{"formula": "MoN", "sg": "Pnma", "case": "P trapped at a vacancy of N, P next to 6 Mo and 6 N", "xc": "r²SCAN", "lowest of the three local vibrational mode energies of P (host atoms fixed) [meV]": 54, "second-lowest of the three local vibrational mode energies of P (host atoms fixed) [meV]": 59, "highest of the three localised-mode energies of phosphorus (frozen host) [meV]": 63}